compound, space group, case, functional, average transverse strain [%]
InGa2Al3As6, P3m1, [11-20] axis strained uniaxially by +1.6%, HSE, -0.152
defect chalcopyrite manganese selenogallate, -, [001] axis strained uniaxially by +1%, HSE, -0.393
SmCo3B2, P6/mmm, [0001] axis strained uniaxially by -2.4%, GGA-PBEsol, 1.067
Nb2CoCu, I4/mmm, +3% uniaxial strain along [110], r²SCAN, -0.924
Cr2PdTe6, P-31m, [11-20] axis strained uniaxially by +0.5%, rev-vdW-DF2, -0.207
Al2Ga2N3As, P3m1, [0001] axis strained uniaxially by -2.4%, r²SCAN, 0.680
LaYSbBi, R3m, [11-20] axis strained uniaxially by -2%, r²SCAN, 0.595
FeZnPb2O6, R3, +1.5% uniaxial strain along [0001], r²SCAN, -0.387
Sc3CoIn, P63/mmc, -1.6% uniaxial strain along [1-100], r²SCAN, 0.484
CdZnTe2, P-4m2, [110] axis strained uniaxially by +3%, HSE, -1.087
Pb2CoTeO6, R-3, [0001] axis strained uniaxially by +2.4%, HSE, -0.742
LaLuSc2Se6, P3m1, [1-100] axis strained uniaxially by -1.5%, GGA-PBEsol, 0.876
Nb3MoSe2Te6, P3m1, [1-100] axis strained uniaxially by -0.5%, r2SCAN+rVV10, 0.153
Ta4SnC2Se, P-6m2, [1-100] axis strained uniaxially by +1.5%, r²SCAN, -0.424
boric oxide-I, -, [0001] axis strained uniaxially by -1.5%, r²SCAN, 0.085
GdCuSTe, R-3m, -1% uniaxial strain along [0001], GGA-PBEsol, 0.326
Sr2Pt4AgSb3, P-4m2, [001] axis strained uniaxially by -3%, r²SCAN, 1.386
Cu2ZnGaTe4, I-4, +1% uniaxial strain along [100], r²SCAN, -0.304
Ta2Co, I4/mcm, [110] axis strained uniaxially by -3%, r²SCAN, 1.224
MgAl10O16, R3m, +1.6% uniaxial strain along [1-100], HSE, -0.394
TiSn2S3Se3, R3, -1% uniaxial strain along [11-20], HSE06+D3, 0.238
CaSc2Pt3, P4/mmm, [001] axis strained uniaxially by -3%, r²SCAN, 0.933
L10 AuCu, -, [110] axis strained uniaxially by +1.6%, r²SCAN, -0.762
Ta3NbRu4, I4/mmm, -1.6% uniaxial strain along [110], r²SCAN, 0.445
Ir7RhNi2, P3m1, [0001] axis strained uniaxially by -1.5%, r²SCAN, 0.460
Ta2Cr, I4/mmm, [110] axis strained uniaxially by -0.5%, r²SCAN, 0.221
NbMoAl6, P4/mmm, [001] axis strained uniaxially by -3%, r²SCAN, 0.684
36H-SiC, P3m1, +1.5% uniaxial strain along [0001], HSE, -0.127
A7 elemental phosphorus, -, [1-100] axis strained uniaxially by -1%, r2SCAN+D3(BJ), 0.272
Ru8Si, I4/mmm, [110] axis strained uniaxially by -2.4%, r²SCAN, 0.824
Hf4SnS3Se7, P3m1, [1-100] axis strained uniaxially by +1.6%, HSE06+D3, -0.283
γ''-NbNi3, I4/mmm, -1% uniaxial strain along [001], r²SCAN, 0.350